Calculated properties

the (010) monoclinic CuAgGeSe3 surface (Cm) (4.1 Å thick film) was studied in GGA-PBE, where its surface energy equals 0.2 J m⁻².

the (010) orthorhombic NiPdGeSi surface (Pmc2_1) (18.2 Å thick film) was studied in PET-OMat-S (machine-learned potential), where its surface energy equals 1.3 J m⁻².

the (001) C54-titanium disilicide surface (17.0 Å thick film) was studied in r²SCAN, where its surface energy equals 2.0 J m⁻².

the (100) orthorhombic VTiO4 surface (Cmmm) (12.9 Å thick film) was studied in GGA-PBE (remark: doubtful: it includes the strain energy of another functional's geometry), where its surface energy equals 0.2 J m⁻².

In the lab, Sn (I41/amd) shows a mean surface energy of 0.673 J/m² (at melting point, in vacuum, zero creep). Within r²SCAN, a (001)-oriented surface of white tin (tin) (6.3 Å thick film) is found to have a surface energy of 0.4 J m⁻².

Within MACE-MPA-0 (machine-learned potential), the (11-20) rhombohedral Al2Cu3Ni3 surface (R-3m) (10.2 Å thick film) is found to have a surface energy of 1.7 J m⁻².

the (010) monoclinic Sn2Pb3S5 surface (C2/m) (5.8 Å thick film) was studied in GGA-PBEsol, where its surface energy equals 0.1 J m⁻².

A (010)-oriented surface of scotlandite (lead sulfite) (8.1 Å thick film) was studied in LDA (remark: doubtful: it includes the strain energy of another functional's geometry), where its surface energy equals 0.7 J m⁻².